K24Hg4BiAsTe10 (R3m) was studied in hybrid DFT (HSE06), where its theoretical Eg^dir equals 1.47 eV.
Within hybrid DFT (HSE06), Ba3CaMgSi2N6 (Fdd2) is found to have a theoretical Eg^dir of 3.03 eV and a theoretical band-gap energy (incl. SOC) of 2.88 eV.
Ca2(O2)(OH)2 (R-3m) was studied in hybrid DFT (HSE06), where its theoretical Eg^dir equals 4.92 eV.
Ni2In2O7 (Fd-3m) was studied in hybrid DFT (HSE06), where its theoretical Eg^dir equals 2.55 eV.
Within hybrid DFT (HSE06), LiBeN (Cmce) is found to have a theoretical Eg^dir of 3.88 eV.
LiMg2(OH)2F3 (P3m1) was studied in hybrid DFT (HSE06), where its theoretical Eg^dir equals 5.92 eV.
Within hybrid DFT (HSE06), K4BaTeBr4 (I4/m) is found to have a theoretical Eg^dir of 3.13 eV, a theoretical band-gap energy (incl. SOC) of 2.98 eV, a ρ of 3.14 g/cm3 and a decomposition energy ΔEd (compound minus competing phases) of 46 meV atom⁻¹.
Within hybrid DFT (HSE06), TiGe2O4 (P42/mbc) is found to have a theoretical Eg^dir of 1.63 eV.